GFN1-xTB (tight binding) gives W4Se7Te (P3m1, trigonal) (-1.2% biaxial strain in the (0001) plane) a cell volume per atom of 18.5 Å3/atom.